Computed values

When a (110) slab of tetragonal CdGeN2 (cadmium germanium nitride) (space group I-42d, #122) (3.5 Å thick) is calculated with r2SCAN meta-GGA, the CBM depth below vacuum is 4.02 eV.

When the neutral I vacancy (site 2 of 3) in monoclinic cesium beryllium iodide (CsBe2I5) (space group C2, #5) (32 atoms per supercell, pure elements as reference) is calculated with r2SCAN meta-GGA (remark: doubtful: it includes the strain energy of another functional's geometry), the defect formation energy is 3.38 eV.

We ran r2SCAN meta-GGA on a Cu dopant on a Cd site in tetragonal cadmium zinc oxide (CdZn4O5) (space group I-4m2, #119) (1 of 5 replaced) (remark: doubtful: the run may have ended in a false, metastable or unconverged electronic or spin state) and found that its computed width of the largest electronic gap close to E_F is 0.518 eV and its computed ε(lowest unoccupied) − ε(highest occupied) is 0.000 eV.

We ran DFT (PBEsol) on the neutral Ti vacancy (site 2 of 3) in monoclinic titanium selenide (Ti5Se8) (space group C2/m, #12) (26-atom simulation cell, Se-rich chemical potentials) and found that its defect formation energy is 0.38 eV.

We ran r2SCAN+SOC on trigonal radium cadmium phosphide (RaCd2P2) (space group P-3m1, #164) (remark: doubtful: it includes the strain energy of another functional's geometry) and found that its formation energy from the elements is -0.68 eV/atom.

When a slab model of the (100) surface of intermetallic ScAu8Ag2 (slab thickness of about 14 Å, indexed in the ordered cell, Ag atoms nearest the surface replaced with Cu) is calculated with DFT (PBEsol), the computed band gap is 0.00 eV.

We ran DFT (PBEsol) on a Mn dopant on a Fe site in beta-B4FeO7 (1 of 4 replaced) and found that its density of states within about 0.4 eV of the Fermi energy is 0.190 states/eV per atom, its degree of spin polarisation around E_F is -99.76 %, its net μ_spin per cell is 17 Bohr magnetons and its max. atomic spin moment m_s is 4.228 Bohr magnetons.

We ran DFT-LDA on ZrNb2Al (space group P4/mmm) and found that its density of states within about 0.4 eV of the Fermi energy is 0.963 states/eV per atom.

When the (100) surface of SrAuP (space group I41md) (4.3 Å film) is calculated with HSE06 hybrid DFT (remark: doubtful: this k-mesh is coarse for a metal), the VBM depth below vacuum is 2.19 eV.

We ran vdW-DF-cx on rhombohedral palladium nickel silicide (PdNi2Si4) (space group R-3m, #166) (remark: doubtful: it includes the strain energy of another functional's geometry) and found that its formation energy from the elements is -0.43 eV/atom.

When a neutral Se vacancy (site 1 of 2) in Pb7Se4Te3 (space group Immm) (28-atom cell, from the pure elements) is calculated with PET-MAD-S 1.6 (machine-learned potential), the defect formation energy is 2.76 eV.

We ran MACE-MPA-0 (machine-learned potential) on a (0001) slab of rhombohedral intermetallic Fe6Ga (space group R-3m, #166) (11.4 Å thick) and found that its surface energy is 2.78 J m⁻².

When a (100) slab of monoclinic potassium gold chloride (KAuCl2) (space group C2/m, #12) (8.1 Å thick) is calculated with DFT-LDA, the VBM depth below vacuum is 6.68 eV.

When orthorhombic intermetallic Ti2MoAl3 (space group Cmmm, #65) is calculated with DFT (PBEsol), the incompressibility is 140 GPa.

When a (11-20) slab of trigonal cesium rubidium platinum carbide (CsRbPtC2) (space group P3m1, #156) (5.5 Å thick) is calculated with HLE17, the CBM depth below vacuum is 0.79 eV.

We ran HSE06 hybrid DFT on the (110) surface of Ta2NbWC4 (space group P4mm) (8.8 Å film) and found that its computed band gap is 0.00 eV.

When a (100) slab of tetragonal intermetallic BaGa (space group I4/mmm, #139) (11.0 Å thick) is calculated with rVV10+SOC, the workfunction is 3.32 eV.

When orthorhombic intermetallic HfAu5 (space group Cmmm, #65) is calculated with r2SCAN+SOC, the density of states within about 0.2 eV of the Fermi energy is 0.426 states/eV per atom.

When a P dopant on an O site (site 4 of 11) in triclinic Ca5Ge3O11 (space group P-1, #2) (1 of 22 replaced) is calculated with mTASK, the net μ_spin per cell is 1 Bohr magnetons and the max. atomic spin moment m_s is 0.400 Bohr magnetons.

When rhombohedral potassium strontium bromide (KSrBr3) (space group R-3, #148) is calculated with HSE06 hybrid DFT, the computed width of the largest electronic gap close to E_F is 5.760 eV and the computed ε(lowest unoccupied) − ε(highest occupied) is 5.760 eV.

We ran MACE-MPA-0 (machine-learned potential) on a (11-20) slab of hexagonal intermetallic LiCaSn (space group P-6m2, #187) (9.7 Å thick) and found that its surface energy is 0.68 J m⁻².

When Gd substituting for Nb in A15 Nb3Ge (space group Pm-3n) (1 in 24) is calculated with HSE06 hybrid DFT (remark: doubtful: the cell isn't fully relaxed), the density of states within about 0.4 eV of the Fermi energy is 0.770 states/eV per atom, the degree of spin polarisation around E_F is -3.20 %, the net μ_spin per cell is 12.05 Bohr magnetons and the max. atomic spin moment m_s is 7.321 Bohr magnetons.

We ran DFT-LDA on a Fe dopant on a vanadium site (site 3 of 5) in monoclinic intermetallic V11Ru (space group C2/m, #12) (1 of 22 replaced) (remark: doubtful: it includes the strain energy of another functional's geometry) and found that its substitutional energy is -0.77 eV.

When a Ta dopant on a Hf site in tetragonal scandium hafnium nitride (Sc4HfN4) (space group I4/m, #87) (1 of 4 replaced) is calculated with PET-OMat-S (machine-learned potential), the substitutional energy is 1.03 eV.